Simulation summary

Crystal; Space group; System; Theory; Surface energy [J/m2]
Ba3ScTe5; P63/mcm; (11-20) surface; r2SCAN+rVV10; 0.55
Y4ZrRh5; P4/mmm, #123; (110) face; r2SCAN; 1.38